Calculated properties

| Compound | Case | Theory | Mean C-Mo bond length to the surface [Å] | Mean Bader charge summed over the atoms of a molecule's largest adsorbed fragment [e] | Shift in the slab cell's dipole moment on inhibitor coverage, relative to the uninhibited surface (positive end towards vacuum counted as positive) [e Å] |
|---|---|---|---|---|---|
| bare Mo(110) | full inhibitor layer of 1-hexyne (bound by BuCCH → C6H9* + ½ H2), 1.54 nm² cell, 5.9 molecules per nm² | r2SCAN+rVV10 | 2.21 | -1.22 | 1.05 |